DFT results

Within r2SCAN+rVV10, a two-dimensional (2D) nanosheet of rhombohedral NbSSe (space group R3m) (2-layer-thick film) is found to have a N(E) within ~0.2 eV of E_F of 0.901 states/eV per atom.
The (101) face of tetragonal CuO (space group P42/mmc) (5.1 Å thick) was studied in RPBE, where its N(E) within ~0.2 eV of E_F equals 0.756 states/eV per atom.
Within PBE, the (0001) face of hexagonal Cs (space group P63/mmc) (8.8 Å thick) is found to have a N(E) within ~0.2 eV of E_F of 1.202 states/eV per atom.
The (111) face of α-AuTi3 (space group Pm-3m) (11.6 Å thick) was studied in r²SCAN, where its N(E) within ~0.2 eV of E_F equals 1.410 states/eV per atom.
GeSi2C2Sn (space group Imm2) was studied in r²SCAN, where its N(E) within ~0.2 eV of E_F equals 0.221 states/eV per atom.
Within r2SCAN+SOC, the (11-20) face of hexagonal close-packed Re (6.9 Å thick) is found to have a N(E) within ~0.2 eV of E_F of 0.919 states/eV per atom.
The (11-20) surface of PtAu (space group P-6m2) (12.5 Å film) was studied in PBEsol, where its N(E) within ~0.2 eV of E_F equals 0.612 states/eV per atom.
The (001) surface of CrB-type VB (space group Cmcm) (8.9 Å film) was studied in LDA, where its N(E) within ~0.2 eV of E_F equals 0.472 states/eV per atom.
The (10-10) face of trigonal TiAl (space group P-3m1) (10.2 Å thick) was studied in PBEsol, where its N(E) within ~0.2 eV of E_F equals 1.019 states/eV per atom.
Within LDA, the (010) surface of TiCoSi4 (space group Amm2) (3.5 Å film) is found to have a N(E) within ~0.2 eV of E_F of 0.758 states/eV per atom.
Within LDA, a (110)-cut slab of ScAu2In (around 7 Å in thickness) (remark: doubtful) is found to have a N(E) within ~0.2 eV of E_F of 0.652 states/eV per atom.
monoclinic ordered Hf0.8Zr0.2C (space group C2/m) was studied in r²SCAN, where its N(E) within ~0.2 eV of E_F equals 0.123 states/eV per atom.
Within PBE, the (010) face of orthorhombic TiSi (space group Cmmm) (4.1 Å thick) is found to have a N(E) within ~0.2 eV of E_F of 0.491 states/eV per atom.
trigonal CaAl2Si2 (space group P-3m1) was studied in r²SCAN, where its N(E) within ~0.2 eV of E_F equals 0.091 states/eV per atom.
The (110) face of B2 YCu (9.7 Å thick) was studied in PW91, where its N(E) within ~0.2 eV of E_F equals 0.833 states/eV per atom.
Within rev-vdW-DF2, a sheet of CoSnCl6 (space group R3) (2 layers) is found to have a N(E) within ~0.2 eV of E_F of 0.822 states/eV per atom, a degree of spin polarisation around E_F of -99.88 % and a highest spin moment of any atom of 2.463 μ_B.
orthorhombic PdNiGeSi (space group Pmc21) was studied in r²SCAN, where its N(E) within ~0.2 eV of E_F equals 0.254 states/eV per atom.
The (001) face of bcc Ta (6.6 Å thick) was studied in PBE, where its N(E) within ~0.2 eV of E_F equals 1.236 states/eV per atom.
Within PBEsol, the (001) face of bct In (8.6 Å thick) (remark: doubtful) is found to have a N(E) within ~0.2 eV of E_F of 0.581 states/eV per atom.
Within r²SCAN, the (010) face of orthorhombic TiTaNbC3 (space group Imm2) (6.6 Å thick) is found to have a N(E) within ~0.2 eV of E_F of 0.220 states/eV per atom.
Within LDA, a sheet of Fe2SSe (space group P4mm) (3 layers) (remark: doubtful) is found to have a N(E) within ~0.2 eV of E_F of 0.632 states/eV per atom.
The (100) face of monoclinic HfTiGeSi3 (space group C2) (8.6 Å thick) was studied in PBE, where its N(E) within ~0.2 eV of E_F equals 0.464 states/eV per atom.
The (100) surface of Ni2Au (space group C2/m) (13.1 Å film) was studied in LDA, where its N(E) within ~0.2 eV of E_F equals 1.643 states/eV per atom, its degree of spin polarisation around E_F equals -76.23 % and its highest spin moment of any atom equals 0.665 μ_B.
cubic CuAl3 (space group Pm-3m) was studied in LDA, where its N(E) within ~0.2 eV of E_F equals 0.345 states/eV per atom and its mean Fermi velocity ⟨v_F⟩ equals 12.97 10⁵ m/s.
Within PBEsol, hexagonal Sc3Al (space group P63/mmc) is found to have a N(E) within ~0.2 eV of E_F of 1.505 states/eV per atom.
The (001) face of monoclinic Ni3Al4 (space group C2/m) (13.5 Å thick) was studied in RPBE, where its N(E) within ~0.2 eV of E_F equals 0.530 states/eV per atom.
Within PBE, the (100) face of monoclinic RuCoSi2 (space group P21) (4.6 Å thick) is found to have a N(E) within ~0.2 eV of E_F of 0.940 states/eV per atom, a degree of spin polarisation around E_F of -18.62 % and a highest spin moment of any atom of 0.229 μ_B.
Within PBEsol+D3(BJ), a (11-20)-cut slab of CaSi2 (around 12 Å in thickness) is found to have a N(E) within ~0.2 eV of E_F of 0.219 states/eV per atom.
The (10-10) face of hexagonal MnSe (space group P63/mmc) (13.1 Å thick) was studied in WC (remark: not the ground state), where its N(E) within ~0.2 eV of E_F equals 0.642 states/eV per atom, its degree of spin polarisation around E_F equals 10.04 % and its highest spin moment of any atom equals 3.762 μ_B.
Within PBEsol, the (001) face of cubic PdSe2 (space group Pa-3) (6.2 Å thick) (remark: doubtful) is found to have a N(E) within ~0.2 eV of E_F of 0.281 states/eV per atom.
Within PBEsol, the (100) surface of PtNi6 (space group C2/m) (14.9 Å film) is found to have a N(E) within ~0.2 eV of E_F of 1.625 states/eV per atom, a degree of spin polarisation around E_F of -72.58 % and a highest spin moment of any atom of 0.728 μ_B.
Within PBE, WMoIn2As2 (space group C2/m) is found to have a N(E) within ~0.2 eV of E_F of 0.715 states/eV per atom.